Computed values

CH2C(O)CHC(CH2)O* → CH2C(O)CHC(CH)O* + H* on Ru(10-11) by RPBE//rev-vdW-DF2 (remark: not checked against measurements) => reaction energy for separately adsorbed reactants and products 0.34 eV
CH3CCHC(CH3)O* → CH3CCHC(CH2)O* + H* on Mo(110) by r2SCAN+rVV10//rev-vdW-DF2 (remark: not checked against measurements) => reaction energy for separately adsorbed reactants and products -0.67 eV